First-principles data

When ZrIn3 [I4/mmm] (r2SCAN structure) is calculated with r2SCAN + Boltzmann transport with a constant relaxation time (remark: this method missed its lab check on Hall coefficients for a constant mean free path; so anisotropic that a polycrystal's value can lie far from the mean), the ordinary low-field Hall coefficient R$_{H}$ for B ∥ a at 295 K (negative for electrons) is -6.51 ×10⁻¹⁰ m³/C, the low-field ordinary Hall coefficient R$_{H}$ at 295 K for B ∥ c is -3.68 ×10⁻¹⁰ m³/C and the ordinary Hall effect (OHE) coefficient averaged over orientations at 295 K (weak field, negative for electrons) is -5.57 ×10⁻¹⁰ m³/C.

When the reaction of adsorbed Ti(CH$_{3}$)Cl$_{3}$ with adsorbed H to form adsorbed Ti(CH$_{3}$)Cl$_{2}$ and adsorbed HCl on the Si-terminated (111) surface of TiSi$_{2}$ in the C54 structure is calculated with r2SCAN+rVV10//rev-vdW-DF2 (remark: this method puts whole depositions too far uphill; a pose that displaces a surface atom is lower), the surface reaction energy ΔE, each adsorbate in its own cell is 1.41 eV.

We ran r2SCAN on polar orthorhombic (Pca21) ZrO2 with N on 3.12% of the anion sites and F on 3.12% of the anion sites (σ = 0, Zr$_{32}$O$_{60}$N$_{2}$F$_{2}$ supercell) (remark: not checked against measurements) and found that its bulk modulus (Voigt–Reuss–Hill average) is 208 GPa and its G$_{H}$ is 105 GPa.

When H on O's site in MgO [Fm-3m] (charge +1, no free-carrier scattering, 1e20 defects/cm³) is calculated with HSE06 (partly with r2SCAN force constants) + T-matrix and Boltzmann transport (remark: the same calculation in r2SCAN missed its lab check on dopants that give free carriers), the κ$_{L}$ (300 K, defect mass perturbation only) is 54.2 W/mK.

We ran HSE06-D3(BJ)//r2SCAN+rVV10 on the reaction Hf* + 4 F* + 3 Ga(NMe2)3(g) → Hf vacancy + HfF(NMe2)3(g) + 3 GaF(NMe2)2(g) at a top Hf atom (originally bonded to 5 F and 1 O) on F-covered amorphous HfO$_{2}$ (6.7 F atoms/nm²) (in-plane supercell area: 1.19 nm2) (remark: r2SCAN+rVV10 missed its lab check on which materials etch; one patch of a glass that a learned potential made; the surface is metastable, as it has a lower form) and found that its overall reaction energy, normalized per atom removed is 5.20 eV.

When 4H-SiC (P63mc) with P on 2.08% of the Si sites (1.0×10²¹ cm⁻³) (periodic array of neutral dopants, site beside 4 C (quasi-cubic), at the undoped r2SCAN lattice, site symmetry 3m, no spin-orbit coupling) is calculated with r2SCAN (remark: not checked against measurements; another form is close in energy, and other methods may prefer it), the ΔE$_{VBM}$ (doped minus undoped, host cores aligned) is -0.035 eV, the fraction of spectral weight preserved at the valence band edge is 99 %, the P contribution to the valence band maximum is 0.5 %, the CBM shift upon doping, with host-core alignment is -0.045 eV, the retained spectral weight at the conduction band minimum (CBM) is 99 % and the P character at the bottom of the conduction band is 3.3 %.

When aqueous [In(C6H4O2)(OH)(H2O)3] (octahedral, singlet, ligand bound by 2 phenolic O; ligand, in any protonation state: catecholate) is calculated with B3LYP-D4/C-PCM with no outer waters, the highest harmonic frequency is 3818 1/cm.

When CH$_{3}$C(CH$_{3}$)NH(ads) → CH$_{3}$C(CH$_{3}$)N(ads) + H(ads) on the Mo(321) surface is calculated with r2SCAN+rVV10//rev-vdW-DF2 (remark: not checked against measurements), the surface reaction energy ΔE, each adsorbate in its own cell is -0.80 eV.

When oxygen vacancy (V_O) close to the interface between amorphous SiO$_{2}$ and amorphous InGaZnO$_{4}$ (model 2) (6.6 Å into the amorphous InGaZnO4 from interface 1, total charge +2, reaction: H in the O vacancy + H on a nearby anion → the vacancy + H2) is calculated with r2SCAN + harmonic transition-state theory (remark: one path at one site in one model; the reactants have a lower arrangement; only H's modes are counted, with one too many at the saddle; no tunnelling; not checked against measurements), the forward H/D kinetic isotope effect at 125 °C is 1.6 and the forward H/D kinetic isotope effect at 400 °C is 1.1.

When the zinc interstitial (Zn$_{i}$) in ordered Hf$_{0.5}$Zr$_{0.5}$O$_{2}$ [Cmmm, no. 65] is calculated with r2SCAN, the Bader charge on Zn for defect charge state q = +2 is 1.24 e.

When WC [P$\bar{6}$m2, no. 187] is calculated with PBEsol + non-self-consistent spin-orbit coupling on rescaled r2SCAN geometries, the bulk electronic density of states at E$_{F}$ is 0.156 states/(eV atom).

When the reaction SiF3I* → SiF3* + I* on Si-terminated NbSi2(10-12) is calculated with rev-vdW-DF2 (remark: not checked against measurements), the surface reaction energy ΔE, each adsorbate in its own cell is -1.33 eV.

We ran PBEsol on HSE06 geometries on a fluorine–nitrogen defect pair (F$_{i}$–N$_{C}$) in 4H-SiC (4H polytype, charge +1, spin 1/2, on the quasi-cubic site of C, about Cs symmetry, nucleus: Si with 1 N at 1.79 Å and 3 C at 1.86 to 1.88 Å, 1.79 Å from the atom with the most spin, mean of 2 alike) (remark: this charge is never the stable one) and found that its atomic spin population (Voronoi partitioning) is 0.007 electrons.

We ran r2SCAN on C bound to the Ni vacancy in Ni$_{3}$Al [Pm$\bar{3}$m, no. 221] (C coordinated by 5 Ni, vacancy formation energy included, referenced to diamond and elemental Ni) (remark: not checked against measurements; run without spin, though r2SCAN would give the crystal moments) and found that its solution energy E$_{sol}$ excluding zero-point energy is 1.14 eV.

We ran LC-ωPBE-D3(BJ)/SMD//B3LYP-D4 with no outer waters on C$_{3}$H$_{3}$N$_{2}$⁻ binding to [Ru(H$_{2}$O)$_{6}$]³⁺ in water (giving [Ru(C$_{3}$H$_{4}$N$_{2}$)(OH)(H$_{2}$O)$_{4}$]²⁺ + H$_{2}$O) (ligand, in any protonation state: imidazole) (remark: the same calculation in ωB97M-V/SMD missed its lab check; the method's mean absolute error on like measurements is 8.8 log units) and found that its log10 of the complex formation constant at 25 °C is 37.4.

We ran a collision-limit estimate on ωB97M(2)//PBE0-D3(BJ) on the gas-phase reaction Cr(CO)5(CNMe) → Cr(CO)5 + CNMe (CNMe: methyl isocyanide) (remark: not checked against measurements) and found that its log10(k∞,max/s⁻¹) at 200 °C is -4.5, its log10(k∞,max/s⁻¹) at 300 °C is -0.4 and its log10(k∞,max/s⁻¹) at 400 °C is 2.4.